Calculated properties

Compound; Symmetry; Theory; Formation energy per atom [eV/atom]
VPd₂; Immm, No. 71; rMS-RPBEl; -0.3